Formula & Symmetry & System & Theory & Remark & Result \\
\hline
W2Mo & Cmcm & +2.4% biaxial strain in the (001) plane & CHGNet 0.3.0 (machine-learned potential) & - & energy relative to the unstrained cell 14.26 meV/atom; mean in-plane stress, positive in tension 5.794 GPa \\
ordered CdSe0.2Te0.8 & I-4 & [110], [001] shear strain component = +6.75% & PET-MAD-S 1.6+D3(BJ) (machine-learned potential) & - & energy relative to the unstrained cell 9.159 meV/atom; shear stress 1.318 GPa \\
MnCo4Te6 & R-3 & -1% (0001) biaxial strain & PET-OMat-S (machine-learned potential) & not the ground state & energy relative to the unstrained cell 1.286 meV/atom; mean in-plane stress, positive in tension -1.057 GPa \\
Zr5Si4 & R-3m & +2.25% biaxial strain in the (0001) plane & r2SCAN & doubtful & energy relative to the unstrained cell 6.331 meV/atom \\
zirconium triselenide (ZrSe3) & - & 2D form, strained +2.4% along both in-plane axes & r2SCAN & - & energy relative to the unstrained cell 9.798 meV/atom; mean in-plane stress, positive in tension 2.465 N/m \\
Nb7Ni & R-3m & uniaxially strained by +1% along [11-20] & PET-OMat-S (machine-learned potential) & - & energy relative to the unstrained cell 0.438 meV/atom; uniaxial stress, positive in tension 0.809 GPa \\
AlGa4NP4 & R3m & -3% (0001) biaxial strain & GFN1-xTB (tight binding) & - & energy relative to the unstrained cell 19.38 meV/atom; mean in-plane stress, positive in tension -5.314 GPa \\
FePt2Ni & P4/mmm & -0.75% biaxial strain in the (001) plane & EAM (force field) & - & energy relative to the unstrained cell 0.564 meV/atom; mean in-plane stress, positive in tension -0.973 GPa \\
ordered Bi2Se1.5Te1.5 & R3m & uniaxially strained by +1.6% along [11-20] & BEEF-vdW & - & energy relative to the unstrained cell 1.352 meV/atom; uniaxial stress, positive in tension 0.776 GPa \\
C6H14N4O6 & P21/c & +4.5% (100) biaxial strain & r2SCAN+D3(BJ) & - & energy relative to the unstrained cell 2.180 meV/atom; mean in-plane stress, positive in tension 0.884 GPa \\
Sc2PdSi2 & C2/m & +2.4% uniaxial strain along [001] & PBEsol & - & energy relative to the unstrained cell 4.734 meV/atom; uniaxial stress, positive in tension 3.749 GPa \\
Ag5Au2 & I4/mmm & +2% (100) biaxial strain, out-of-plane dimension fixed & r2SCAN & - & energy relative to the unstrained cell 10.58 meV/atom; mean in-plane stress, positive in tension 4.621 GPa \\
ordered In0.4Ga0.6P0.8Sb0.2 & R3m & uniaxially strained by -4.5% along [11-20] & PBEsol & - & energy relative to the unstrained cell 14.97 meV/atom; uniaxial stress, positive in tension -4.664 GPa \\
GaAl2As3 & P3m1 & +3.6% (0001) biaxial strain, out-of-plane dimension fixed & PBEsol & doubtful: two programs disagree under PBEsol & energy relative to the unstrained cell 30.19 meV/atom \\
ordered Cd0.6Hg0.4S & Imm2 & +0.75% (001) biaxial strain & CHGNet 0.3.0+D3(BJ) (machine-learned potential) & - & energy relative to the unstrained cell 0.267 meV/atom; mean in-plane stress, positive in tension 0.231 GPa \\
Co2PtNi & Amm2 & -4.5% (100) biaxial strain, out-of-plane dimension fixed & EAM (force field) & - & energy relative to the unstrained cell 78.94 meV/atom; mean in-plane stress, positive in tension -27.43 GPa \\
MgCdGe & F-43m & uniaxially strained by +2.25% along [111] & r2SCAN & - & energy relative to the unstrained cell 3.185 meV/atom; uniaxial stress, positive in tension 2.062 GPa \\
V5S4 & I4/m & +2.4% (100) biaxial strain, out-of-plane dimension fixed & r2SCAN & doubtful & energy relative to the unstrained cell 15.02 meV/atom \\
LaHfSbO6 & P312 & +1% biaxial strain in the (11-20) plane & LDA & - & energy relative to the unstrained cell 1.423 meV/atom; mean in-plane stress, positive in tension 1.861 GPa \\
SrCaPd2CuGe3 & P1 & uniaxially strained by +2% along [001] & MACE-MPA-0 (machine-learned potential) & - & energy relative to the unstrained cell 1.871 meV/atom; uniaxial stress, positive in tension 1.452 GPa \\
YbLa2O4I & P4/mmm & +2% (001) biaxial strain & PET-OMat-S (machine-learned potential) & - & energy relative to the unstrained cell 8.769 meV/atom; mean in-plane stress, positive in tension 3.467 GPa \\
V2IrNi2Si4 & P3m1 & uniaxially strained by +1% along [0001] & SevenNet-l3i5 (machine-learned potential) & - & energy relative to the unstrained cell 0.346 meV/atom; uniaxial stress, positive in tension 0.752 GPa \\
Pt5Sn2 & P4/mmm & -1% uniaxial strain along [110] & PET-OMat-S (machine-learned potential) & - & energy relative to the unstrained cell 0.999 meV/atom; uniaxial stress, positive in tension -1.842 GPa \\
Ni2AuSn4 & R-3m & +3.6% biaxial strain in the (11-20) plane & PET-MAD-S 1.6 (machine-learned potential) & - & energy relative to the unstrained cell 21.97 meV/atom; mean in-plane stress, positive in tension 4.621 GPa \\
GeSi13 & Cm & uniaxially strained by +1.6% along [010] & PET-OMAD-S (machine-learned potential) & - & energy relative to the unstrained cell 1.926 meV/atom; uniaxial stress, positive in tension 1.921 GPa \\
BaGe3O4 & P-62c & +2.4% biaxial strain in the (10-10) plane, other dimensions held & PET-OMat-S (machine-learned potential) & - & energy relative to the unstrained cell 6.918 meV/atom; mean in-plane stress, positive in tension 2.322 GPa \\
ordered Ba0.5Sr0.5AgAuSnSe4 & P2 & +2% (001) biaxial strain & r2SCAN & - & energy relative to the unstrained cell 2.585 meV/atom; mean in-plane stress, positive in tension 0.743 GPa \\
chalcopyrite magnesium silicon arsenide & - & [100], [001] shear strain component = +0.75% & MACE-MPA-0 (machine-learned potential) & - & energy relative to the unstrained cell 0.159 meV/atom; shear stress 0.283 GPa \\
Ga2SnTe & I-42d & uniaxially strained by +3% along [100] & r2SCAN & - & energy relative to the unstrained cell 3.953 meV/atom; uniaxial stress, positive in tension 1.486 GPa \\
FeCoNi2B4 & Pm & uniaxially strained by -1.5% along [100] & MACE-MPA-0 (machine-learned potential) & - & energy relative to the unstrained cell 2.010 meV/atom; uniaxial stress, positive in tension -5.590 GPa \\
KSrCO3F & P-6m2 & -1% (0001) biaxial strain & WC & - & energy relative to the unstrained cell 1.214 meV/atom; mean in-plane stress, positive in tension -1.254 GPa \\
Zr4TiTaN6 & Amm2 & +2% (100) biaxial strain & PET-MAD-S 1.6 (machine-learned potential) & - & energy relative to the unstrained cell 15.84 meV/atom; mean in-plane stress, positive in tension 10.48 GPa \\